DFT results

- V3GeSi5 (I4mm), on the lattice of W3GeSi5: DFT (r2SCAN) average nearest-neighbor distance 2.579 Å, average of the 10 shortest interatomic distances from the V site 2.628 Å
- LuI3 (P63/m), +5.4% shear strain between [0001] and [11-20]: HSE06+D3 average nearest-neighbor distance 2.996 Å, distance from iodine to the closest atom in its first coordination shell 2.993 Å, maximum first-shell bond length around iodine 3.016 Å
- Al₅NbTi₆ (P2/m), [100]–[010] shear strain: +1.5%: DFT (r2SCAN) average nearest-neighbor distance 2.767 Å, distance from aluminum to the closest atom in its first coordination shell 2.758 Å, maximum first-shell bond length around aluminum 3.027 Å
- HfLu₅N₆ (C2/m), same cell size and shape as Sc₅HfN₆: DFT (r2SCAN) average nearest-neighbor distance 2.218 Å, average of the 6 shortest interatomic distances from the Lu site 2.266 Å
- UCuP2 (I4/mmm), +4.5% biaxial strain in the (001) plane, other dimensions held: DFT (PBEsol) average nearest-neighbor distance 2.601 Å, distance from copper to the closest atom in its first coordination shell 2.438 Å, maximum first-shell bond length around copper 2.751 Å
- C₁₈H₁₄O₂Se₂ (P1̄), under biaxial strain of +1.5% in the (010) plane, other dimensions fixed: r2SCAN+D3(BJ) average nearest-neighbor distance 1.174 Å, distance from carbon to the closest atom in its first coordination shell 1.083 Å, maximum first-shell bond length around carbon 1.418 Å
- CuAl2S3I (Cm), +4.5% uniaxial strain along [100], other dimensions held: hybrid DFT (HSE06) average nearest-neighbor distance 2.322 Å, distance from iodine to the closest atom in its first coordination shell 2.521 Å, maximum first-shell bond length around iodine 2.744 Å
- Al₂CoCuRu (P4mm), [001]–[100] shear strain: +3.6%: DFT (r2SCAN) average nearest-neighbor distance 2.468 Å, distance from copper to the closest atom in its first coordination shell 2.468 Å, maximum first-shell bond length around copper 3.147 Å
- CuRh₄Sc₅ (P4/mmm), [100]–[001] shear strain: +4.5%: DFT (r2SCAN) average nearest-neighbor distance 2.745 Å, distance from scandium to the closest atom in its first coordination shell 2.738 Å, maximum first-shell bond length around scandium 2.848 Å
- C₃Cr₂Hf₂ (R3m), under biaxial strain of +2% in the (101̄0) plane, other dimensions fixed: DFT (r2SCAN) average nearest-neighbor distance 2.101 Å, distance from carbon to the closest atom in its first coordination shell 1.908 Å, maximum first-shell bond length around carbon 2.343 Å
- MoS₂Se₂Ta, sheet, uniaxially strained by +4% along a shortest lattice vector, transverse dimensions unchanged: DFT (r2SCAN) average nearest-neighbor distance 2.481 Å, thickness t measured between outermost atomic centres 3.162 Å, distance from molybdenum to the closest atom in its first coordination shell 2.426 Å, maximum first-shell bond length around molybdenum 2.572 Å
- Al₃As₄In₅N₄ (R3m), same cell size and shape as Ga₅Al₃N₄As₄: DFT (r2SCAN) average nearest-neighbor distance 2.159 Å, average of the 4 shortest interatomic distances from the In site 2.243 Å